First-principles data

formula & case & theory & remark & ¹⁷O C_Q [MHz] \\
\hline
amorphous InGaZnO_x (In/Ga/Zn molar ratio 2/3/1) & O atom (bonded to 2 Ga; to 1 In and 2 Ga without the defect; 3.29 Å from the defect) at an O vacancy (charge +2; the missing O was bonded to 1 In and 2 Ga; nearest metals Ga at 2.2 Å, In at 2.2 Å, Ga at 2.8 Å, Zn at 3.0 Å and In at 3.1 Å) & HSE06 on r2SCAN geometries & such values missed their lab check; a learned potential made the glass & 5.58 \\